Calculated properties

Q: What does r2SCAN give for SrY₂IrO₆ (P2₁/c)?
A: The NN Ir–O separation is 1.97 Å, the NN Y–O separation is 2.23 Å and the NN Sr–O separation is 2.32 Å.

Q: What does r2SCAN+rVV10 give for Sr₃CaY₃Te₈ (R-3m)?
A: The NN Y–Te separation is 3.08 Å, the NN Ca–Te separation is 3.18 Å and the NN Sr–Te separation is 3.27 Å.

Task: estimate the r2SCAN+rVV10 result for YScI₄ (P2/m).
Answer: NN Sc–I separation 2.97 Å and NN Y–I separation 3.04 Å

Q: What does r2SCAN+U+rVV10 give for CrOCl (Pmmn)?
A: The NN Cr–O separation is 1.98 Å and the NN Cr–Cl separation is 2.33 Å.

Task: estimate the r2SCAN result for CoNi14Pd (Amm2).
Answer: shortest Ni–Ni bond length 2.44 Å, NN Co–Ni separation 2.47 Å and NN Ni–Pd separation 2.49 Å

Task: estimate the r2SCAN result for SrNi5Zn7 (Imm2).
Answer: NN Ni–Zn separation 2.45 Å, shortest Ni–Ni bond length 2.48 Å and NN Sr–Zn separation 2.87 Å

Task: estimate the r2SCAN result for Ba₃Ag₄Sn₈ (C2/m).
Answer: NN Ag–Sn separation 2.75 Å, NN Ba–Sn separation 3.56 Å and NN Ba–Ag separation 3.68 Å

Task: estimate the r2SCAN result for BaIrPdGe₂ (I-4m2).
Answer: NN Ir–Ge separation 2.47 Å, NN Pd–Ge separation 2.47 Å and NN Ba–Ge separation 3.48 Å

Q: What does r2SCAN give for Al₅O₇(OH) (P6₃mc)?
A: The NN O–H separation is 0.98 Å and the NN Al–O separation is 1.80 Å.

Q: What does r2SCAN give for La4Pt3Sn (Pmm2)?
A: The NN La–Pt separation is 3.00 Å and the NN Pt–Sn separation is 3.00 Å.

Q: What does r2SCAN+U give for Na₂CuO₂ (Immm)?
A: The NN Cu–O separation is 1.97 Å and the NN Na–O separation is 2.30 Å.

Q: What does r2SCAN+U give for NaMnCm₃Ti₃O₁₂ (P1)?
A: The NN Ti–O separation is 1.84 Å, the NN Mn–O separation is 2.08 Å, the NN Na–O separation is 2.29 Å and the shortest Cm–O bond length is 2.31 Å.

Task: estimate the r2SCAN result for Cs₄NaAu₃ (Pmm2).
Answer: NN Na–Au separation 2.97 Å, shortest Au–Au bond length 2.99 Å and NN Cs–Au separation 3.55 Å

Task: estimate the r2SCAN result for Y₂Cu₄AuGa₃ (P-4m2).
Answer: NN Cu–Ga separation 2.35 Å, NN Cu–Au separation 2.54 Å and NN Y–Cu separation 3.10 Å

Task: estimate the r2SCAN result for Sc₂Rh₅Si (Pbam).
Answer: NN Rh–Si separation 2.48 Å and NN Sc–Rh separation 2.65 Å

Q: What does r2SCAN give for Sc4NBrCl4 (C2/m)?
A: The NN Sc–N separation is 2.14 Å, the NN Sc–Cl separation is 2.54 Å and the NN Sc–Br separation is 2.87 Å.

Task: estimate the r2SCAN+rVV10 result for SrLaTe₂ (P-3m1).
Answer: NN La–Te separation 3.21 Å and NN Sr–Te separation 3.30 Å

Task: estimate the r2SCAN+U result for CaLa2MoO6 (P21/c).
Answer: NN Mo–O separation 2.03 Å, NN Ca–O separation 2.26 Å and NN La–O separation 2.37 Å

Q: What does r2SCAN+rVV10 give for SrCaMgSbAs (Cmc2₁)?
A: The NN Mg–As separation is 2.72 Å, the NN Mg–Sb separation is 2.78 Å, the NN Ca–As separation is 3.05 Å and the NN Sr–As separation is 3.31 Å.

Task: estimate the r2SCAN result for InGa (P2₁/m).
Answer: shortest Ga–Ga bond length 2.74 Å and NN In–Ga separation 2.92 Å

Task: estimate the r2SCAN+U result for GeMoO₂ (P2/c).
Answer: NN Ge–O separation 2.12 Å and NN Mo–O separation 2.12 Å

Task: estimate the r2SCAN result for Ba₂(OH)₂ICl (P3m1).
Answer: NN O–H separation 0.97 Å, NN Ba–O separation 2.67 Å, NN H–Cl separation 3.03 Å and NN H–I separation 3.24 Å

Q: What does r2SCAN give for Ti4Nb5In2 (C2/m)?
A: The NN Ti–Nb separation is 2.70 Å, the shortest Nb–Nb bond length is 2.75 Å and the NN Ti–In separation is 2.93 Å.

Q: What does r2SCAN give for Li₂AmF₆ (P-31m)?
A: The NN Li–F separation is 2.00 Å and the NN Am–F separation is 2.16 Å.